Computed values

Cd3Mn2SeTe4 (I-4m2); r2SCAN+rVV10 (remark: not the ground state); E_form -0.6 eV per atom
ZrAgGa (P63/mmc); optPBE-vdW; atomic volume 19 Å³/atom
Ga4SiGeS2 (I-4); DFT (PBEsol); m_e* 0.08 m_0
Zr3RhSi3Ge2 (P-62m, hexagonal), cell parameters taken from Zr3RhGa3Ge2; hybrid DFT (HSE06); density of states N(E) averaged over approximately E_F ± 0.2 eV 0.484 states/eV per atom
Te2Se (P63mc, hexagonal), ε_[1-100] = +2%, uniaxial; r2SCAN+D3(BJ); atomic volume 31 Å³/atom
MgZn4Se3Te2 (Cm, monoclinic), +1% isotropic strain within the (001) plane; DFT (r2SCAN); static k value 10
CdZnSeTe (P3m1, trigonal), -1.5% isotropic strain within the (0001) plane; hybrid DFT (HSE06) (remark: without LO-TO splitting); maximum zone-center phonon frequency (no LO-TO splitting) 223 cm^-1
SrMg2Sn2 (I4/mmm, tetragonal), ε_[110] = +1.2%, uniaxial; rev-vdW-DF2; calculated bandgap energy 0.0 eV
VIr2Rh (P4/mmm, tetragonal), +2% isotropic strain within the (110) plane; DFT (PBEsol); atomic volume 14 Å³/atom
MnInAl (Pmmm, orthorhombic); DFT (LDA); density of states N(E) averaged over approximately E_F ± 0.4 eV 0.672 states/eV per atom; maximum atom-resolved spin moment 1.595 μB
Co2Ni3Ag (P4/mmm, tetragonal); SevenNet-0 (machine-learned potential) (remark: without LO-TO splitting); maximum zone-center phonon frequency (no LO-TO splitting) 266 cm^-1
InGa3As3Sb (Pm, monoclinic), cell parameters taken from InGa3P3Sb; DFT (r2SCAN) (remark: without LO-TO splitting); maximum zone-center phonon frequency (no LO-TO splitting) 278 cm^-1
Ga2AlP2As (I-4m2, tetragonal); DFT (r2SCAN); calculated E_g (direct) 1.806 eV
γ-CuI; DFT (LDA); E_form -0.4 eV per atom [observed: formation enthalpy -67.8 kJ/mol (298.15 K)]
Pt2CuLi (Pmmm, orthorhombic), cell parameters taken from Pt2CuZn; HISS+SOC; density of states N(E) averaged over approximately E_F ± 0.2 eV 0.330 states/eV per atom; mean Fermi speed 7.771 10⁵ m/s
Ir3InAl2 (P4/mmm, tetragonal); DFT (PBEsol); lowest optical phonon frequency at Γ (imaginary shown as negative) 69.09 cm^-1; e-ph resistivity at 300 K (I ∥ ab) 5.014 μΩ cm; phonon-limited resistivity along the c axis at 300 K 5.694 μΩ cm; electron-phonon coupling parameter 0.175; electronic mean free path ℓ at 300 K 35.49 nm
SiC (Imm2, orthorhombic); DFT (PBEsol); calculated E_g (direct) 1.529 eV [observed: SiC (cubic, F-43m): smallest direct gap 6.0 eV (300 K)]
Mo2RuNi (Pmmm); MACE-MPA-0 (machine-learned potential); bulk modulus 241 GPa
Zr2Pd (I4/mmm, tetragonal), cell parameters taken from Ti2Pd; DFT (LDA) (remark: doubtful: the cell isn't fully relaxed); calculated bandgap energy 0.0 eV
AlB3P2Sb2 (Cmm2, orthorhombic); DFT (PBEsol); E_form 0.2 eV per atom
AgCu2AsTe4 (I-42m); hybrid DFT (HSE06) (remark: doubtful); calculated bandgap energy 0.3 eV
Li2SnGeSe3S (Cm, monoclinic), +0.8% isotropic strain within the (100) plane; DFT (r2SCAN); lowest optical phonon frequency at Γ (imaginary shown as negative) 45.23 cm^-1; average high-frequency dielectric constant 7.293; long-wavelength refractive index n_∞ averaged over polarisation directions 2.700
In4NP3 (R3m), +2% biaxial strain in the (0001) plane; hybrid DFT (HSE06); atomic volume 24 Å³/atom
Cs5AgCl4 (I4/mmm, tetragonal); PBEsol+D3(BJ); E_form -1.6 eV per atom
ZnAlPSe (R3m, rhombohedral); hybrid DFT (HSE06) (remark: without LO-TO splitting); maximum zone-center phonon frequency (no LO-TO splitting) 438 cm^-1
Cs3AgMoWO8 (P3m1); DFT (PBEsol); E_form -1.9 eV per atom
ordered In0.5Al0.5P (I-42d, tetragonal); DFT (PBEsol) (remark: without LO-TO splitting); maximum zone-center phonon frequency (no LO-TO splitting) 438 cm^-1
HfNbCr4 (F-43m, cubic), +1.5% isotropic strain within the (110) plane; DFT (r2SCAN); atomic volume 14 Å³/atom
K3InBr4 (I4/mmm, tetragonal); GW (G0W0@PBEsol); calculated bandgap energy 3.8 eV
V2Pt3Zn (P4/mmm, tetragonal); PET-OMAD-S (machine-learned potential); bulk modulus 227 GPa
AsSeCl (C2/m, monoclinic); HSE06+D3(BJ); calculated E_g (direct) 1.840 eV; harmonic average of the effective mass of holes over crystal directions 0.714 m_0
NbRuGe (P-6m2, hexagonal); DFT (r2SCAN); bulk resistivity at room temperature 29 μΩ cm